DFT results

polar orthorhombic (Pca21) Hf0.5Zr0.5O2 with Nb on 12.5% of the cation sites and compensating vacancies on 3.12% of the cation sites, stress-free, one quasi-random Zr14Hf13Nb4O64 cell by PBEsol (remark: not checked against measurements) -> unit-cell edge length a 5.238 Å, unit-cell edge b 5.007 Å, lattice constant c 5.047 Å
EtOH adsorbed on Ru(0001), with a full layer of H in fcc hollows, not dissociated, surface concentration 0.99E14 cm-2 by r²SCAN+rVV10 -> net Bader charge of the adsorbate 0.00 e, Δφ upon adsorption -0.32 eV
amorphous SiO2 surface with an OH density of 4.1 nm⁻², reaction O-H* + Ir(acac)3 → O-Ir(acac)2* + Hacac (Ir(acac)3 = tris(acetylacetonato)iridium) at a full inhibitor layer of (dimethylamino)trimethylsilane (bound by SiMe3(NMe2) + H* → SiC3H9* + C2H7N; 2.8 per nm²), A = 1.45 nm² per cell by r²SCAN+rVV10 (remark: not checked against measurements; crowded by its periodic images; from a constrained structure, not a true saddle; one patch of a glass that a learned potential made; the slab has a lower form) -> barrier height measured from the adsorbed state 4.65 eV
vacancy-compensated Sr-doped Pca2₁ ZrO2, Sr on 6.25% of cation sites and vacancies on 3.12% of O sites, 0 GPa, one Zr30Sr2O62 quasirandom supercell, lowest of the unconstrained ferroelectric switching paths found, 32 formula units by r2SCAN (remark: not checked against measurements) -> activation barrier for ferroelectric switching 27.2 meV per formula unit
potassium adatom on a free-standing trigonal-prismatic (2H) MoS2 monolayer by r²SCAN+rVV10 + SOC (remark: a shallow level, mostly set by the cell's size; depends on the cell's size; such values missed their lab check) -> (+/0) defect level above the top of the valence band 1.37 eV, (+/0) defect level below the bottom of the conduction band 0.36 eV, (+1/0) charge transition level relative to the vacuum level -4.76 eV
titanium–copper neutral-atom pair in isolation, lowest electronic state found, unrestricted calculation by scalar-relativistic r²SCAN -> ⟨S^2⟩ at 0.5 Å separation 0.76, ⟨S^2⟩ at 0.6 Å separation 3.77, ⟨S^2⟩ at 0.7 Å separation 3.77, ⟨S^2⟩ at 0.8 Å separation 3.77, ⟨S^2⟩ at 0.9 Å separation 3.77, ⟨S^2⟩ at 1 Å separation 3.77
ZrO2:(Ba,Nb) in the polar Pca2₁ phase, on 3.12% and 6.25% of cation sites respectively, 0 GPa, Zr29Nb2BaO64 quasirandom supercell, single configuration by r²SCAN+rVV10 -> effective coordination number (ECN) of O 3.3, mean bond length around O 2.138 Å
interstitial hydrogen in amorphous indium gallium zinc oxide (In:Ga:Zn = 5:1:3), mean over 5 sites with 3 In around the hydroxyl's O by HSE06 (remark: a learned potential made the glass; not checked against measurements) -> lowest barrier for a single proton hop to another O in the +1 charge state 0.48 eV
amorphous InGaZnO4 generated with a cooling rate of 270 K/ps, O atom (neighbours Ga at 1.91 Å (which has 4 O), Zn at 1.94 Å (3 O), Zn at 2.02 Å (3 O), Zn at 2.21 Å (6 O); 3.03 Å from the defect) at an O vacancy (charge 0; the missing O was bonded to 1 In, 1 Ga and 2 Zn; nearest metals Ga at 1.5 Å, In at 1.9 Å, Zn at 2.2 Å, Zn at 2.5 Å and In at 3.5 Å), 1 eV line broadening, absolute energy scale set by the measured peak of ZnO by r²SCAN with a full core hole (remark: such values missed their lab check; a learned potential made the glass) -> O K-edge absorption threshold (taken at a cross-section of 0.25 Mb) 532.23 eV, intensity-weighted mean energy of the O K-edge absorption (528–548 eV) 538.45 eV, photon energy of the 1st of 3 absorption maxima at the oxygen K edge 533.5 eV, E_peak (O K-edge XAS, 2nd of 3 peaks) 535.8 eV, energy of the 3rd of 3 absorption maxima at the oxygen K edge 537.6 eV
gas-phase dissociation SeMe(SH)⁻ → SeMe + SH⁻ by ωB97M-V//ωB97X-D3(BJ) (remark: not checked against measurements) -> dissociation energy at 0 K 0.73 eV
amorphous In-Ga-Zn oxide (In:Ga:Zn = 2:1:3), O atom (bonded to 2 In, 1 Ga and 1 Zn; 3.65 Å from the defect) at interstitial H (charge -1; as a hydroxyl; nearest metals Ga at 2.4 Å, Zn at 2.5 Å, Zn at 2.5 Å, In at 2.5 Å and Zn at 2.6 Å) by HSE06 on r²SCAN geometries (remark: such values missed their lab check; a learned potential made the glass; it may ionize in a larger cell; metals trap two of the electrons, and in HSE06 such forms are almost never as stable as charge +1; includes a lasting rearrangement of the glass) -> ¹⁷O quadrupolar coupling constant C_Q 2.77 MHz
the gas-phase dissociative electron attachment e⁻ + RhF6 → RhF5⁻ + F by PBE0-D3(BJ)//ωB97X-D3(BJ) (remark: not checked against measurements) -> thermochemical threshold Eth(0 K) -3.70 eV
rock-salt zirconium mononitride, Y_Zr by r2SCAN (remark: not checked against measurements) -> triply degenerate eigenvalue of the elastic dipole tensor (> 0 for dilatation of the crystal) 6.7 eV
CHFBr⁺ → CHBr⁺ + F (gas phase) by ωB97M-V//ωB97X-D3(BJ) (remark: not checked against measurements) -> dissociation energy at 0 K 5.57 eV
amorphous indium gallium zinc oxide with an atomic ratio of In:Ga:Zn = 1:3:6, O atom (bonded to 3 Zn; 2.84 Å from the defect) at an O vacancy holding two H (charge +2; as one H on metal and a hydroxyl; the missing O was bonded to 1 Ga and 3 Zn; nearest metals Ga at 1.8 Å, Zn at 2.1 Å, Zn at 2.3 Å, Zn at 2.8 Å and Zn at 3.3 Å) by r2SCAN (remark: not checked against measurements; a learned potential made the glass; the structure isn't a minimum in HSE06; without the cell's charged background, about 0.2 eV higher per unit of positive charge; with the core hole its sign may differ) -> initial-state O 1s core-level binding energy shift relative to the O average in the defect-free film -0.34 eV, defect-induced initial-state shift in the O 1s binding energy of the same atom -0.02 eV
HiPr-amd adsorbed on Cu(111), HiPr-amd: N,N'-diisopropylacetamidine by RPBE//rev-vdW-DF2 (remark: the same calculation in rev-vdW-DF2 missed its lab check) -> adsorption energy E_ads (negative = bound) 0.47 eV, formation energy relative to CH4(g), NH3(g) and H2(g) 8.72 eV
rutile SnO2 in P42/mnm, vacancy on O's site, neutral, 1e20 defects/cm³, averaged over directions by r²SCAN + T-matrix and Boltzmann transport (remark: this method missed its lab check; a lower structure may have been missed; this charge state may not be the stable one) -> reduction in lattice thermal conductivity at 300 K 40 %, increase in inverse thermal conductivity at 300 K 14 m K/kW
the reaction SiH2CH3* → SiHCH3* + H* on Ru/Si-terminated CsCl-type RuSi(110) by harmonic transition-state theory on RPBE//rev-vdW-DF2 -> log10 of the rate constant of the forward reaction in s⁻¹ at 200 °C 7.2, log10 of the rate constant of the forward reaction in s⁻¹ at 300 °C 8.3, log10 of the rate constant of the forward reaction in s⁻¹ at 400 °C 9.1, log10(k_rev/s⁻¹) at 300 °C, per site at unit coverages 10.0
Al-doped tetragonal (P42/nmc) ZrO2 with Al on 6.25% of cation sites and compensating vacancies on 1.56% of O sites, εxx = εyy = 0% referred to the polar phase's (001) plane, this phase's own lowest-energy orientation, one SQS realization, Zr30Al2O63 by PBEsol (remark: not checked against measurements) -> one third of the trace of the optical dielectric tensor 5.38
distorted, bare (100) slab of cubic TaN, C atom (bonded to O and 2 C) of intact adsorbed hexafluoroacetylacetone (enol), 0.65 nm⁻² coverage by PBEsol ΔSCF on r²SCAN+rVV10 geometries (remark: not checked against measurements; the thin slab distorts; the surface is metastable, as it has a lower form; the slab is probably too thin, so it may be 0.4 eV off) -> core-level C 1s binding-energy shift (relative to C bonded to O and 2 C in gaseous Hhfac, 1.23, 1.43 and 1.54 Å from its heavy neighbours, after adding the adsorbate-free surface's work function) -4.37 eV
appearance of Br⁺ from gaseous CoBr(CO)3 under electron impact (co-products: Co(CO)3 + 2 e⁻) by PBE0-D3(BJ)//ωB97X-D3(BJ) (remark: not checked against measurements; a ground state's spin is unsure) -> thermochemical threshold Eth(0 K) 14.72 eV
Y-doped wurtzite Al0.67Sc0.33N with Y on 8.33% of cation sites, film orientation (0001), biaxial strain +1%, one Al28Sc16Y4N48 SQS, switching path: uniform, via layered hexagonal by r2SCAN (remark: not checked against measurements) -> activation barrier for ferroelectric switching 177.6 meV per formula unit, energy difference between the reversed and initial states at fixed dopant positions 3.5 meV per formula unit
silicon–hydrogen bond cleavage by the HF2⁻ ion in water for silicon modeled as a SiH(SiH3)2-H cluster, 1 further explicit water, etchant at 1 mol/L, associative path by ωB97M-V/SMD//B3LYP-D4 (remark: this method missed its lab check; with so few waters the separated reactants lie too high, so the etchant seems too reactive) -> electronic energy ΔE of the prereaction complex referenced to the free reactants -14.3 kJ/mol, electronic energy of transition state 1 (silicon–fluorine bond formation) referenced to the infinitely separated reactants 12.9 kJ/mol, electronic energy of the intermediate (IM, adduct) relative to the separated-reactant asymptote 8.4 kJ/mol, electronic energy of the second transition state relative to the separated reactants (Si-F forms, Si-H breaks and H transfer) 38.8 kJ/mol, ΔE_elec of the product complex vs. separated reactants -82.2 kJ/mol
gallium(III) nitride, B_Ga-Mg_Ga, charge -1, C1 symmetry, local vibrational mode: the 2nd highest of 8 by r2SCAN (remark: may lie within the host's longitudinal optical band) -> angle between the c axis and the displacement of the defect B atom 39 deg
planar-constrained hexagonal h-GaN with 33.3% of the cations replaced by Y, +2% biaxial strain relative to the wurtzite phase's (0001) plane, one Ga32Y16N48 SQS cell by r²SCAN+rVV10 -> effective coordination number (ECN) of Ga 3.4, mean bond length around Ga 1.936 Å, effective coordination number (ECN) of Y 4.4, mean bond length around Y 2.235 Å, effective coordination number (ECN) of N 3.1, mean bond length around N 1.990 Å
single H adatom on bare rutile TiO2(110) by r²SCAN+rVV10 (remark: not checked against measurements; may depend on the cell and k-mesh; depends on the slab's thickness) -> E_ads (vs. isolated atom, negative = bound) -2.681 eV
Ru adatom on free-standing tetravacancy graphene (missing one C and its 3 nearest neighbours), at its landing site by r²SCAN+rVV10 (remark: the spin state depends on the k-mesh) -> Ru magnetic moment (Hirshfeld) 1.21 Bohr magnetons, total magnetic moment 0.99 Bohr magnetons
a Si vacancy near the interface of SiO2 on the polar faces of 4H-SiC (model 4), 3.8 Å into the 4H-SiC from interface 2, the C face, (000-1), of 4H-SiC against SiO2, at a site bonded to 4 C by TASK (remark: one site in one model; shallow levels aren't counted; the defect moves or rebonds away from this site) -> favored charge state with the Fermi energy at the 4H-SiC VBM 2 e, stable charge state at the CBM of 4H-SiC -3 e
bare α-Al2O3(0001), recoil ejection of Al from the surface, individual trajectory of aluminum recoiling perpendicularly outward from the very top of the slab, initial kinetic energy 16.96 eV, 3 Al–O bonds to the surface, 0 K, 1.37 nm² cell by r²SCAN molecular dynamics -> displacement of Al along the outward surface normal after 4.94 fs 0.54 Å, displacement of Al along the outward surface normal after 10.31 fs 1.07 Å, displacement of Al along the outward surface normal after 15.52 fs 1.52 Å, displacement of Al along the outward surface normal after 23.02 fs 2.05 Å, displacement of Al along the outward surface normal after 31.72 fs 2.58 Å, displacement of Al along the outward surface normal after 40.14 fs 3.02 Å
monoclinic ZrO2 (P21/c) alloyed with In and Ta at 6.25% and 6.25% of the metal sites, respectively, 0 GPa, Zr28In2Ta2O64 quasirandom supercell, single configuration by HSE06 (remark: not checked against measurements) -> computed Eg (counting any defect levels) 5.13 eV
silicon, Ge_i, N↑ − N↓ equivalent to 1 μB at q = +1 and 0 μB at q = 0, higher-lying local minimum at q = +1 by r2SCAN (remark: one charge is never the lowest (negative U)) -> ΔQ in the one-dimensional configuration coordinate diagram (+1/0) 4.92 amu^½ Å, maximum displacement of any atom between the q = +1 and q = 0 geometries 0.65 Å
indium zinc oxide (amorphous, 2 In per 1 Zn), In atom (bonded to 5 O; 3.29 Å from the defect) at interstitial H (charge -1; as a hydroxyl; nearest metals Zn at 2.5 Å, Zn at 2.6 Å, In at 2.6 Å, In at 2.6 Å and In at 2.8 Å) by r2SCAN (remark: not checked against measurements; a learned potential made the glass; it may ionize in a larger cell; metals trap two of the electrons, and in HSE06 such forms are almost never as stable as charge +1; includes a lasting rearrangement of the glass; without the cell's charged background, about 0.2 eV higher per unit of positive charge; with the core hole its sign may differ) -> initial-state In 1s core-level binding energy shift relative to the In average in the defect-free film -0.14 eV, defect-induced initial-state shift in the In 1s binding energy of the same atom -0.18 eV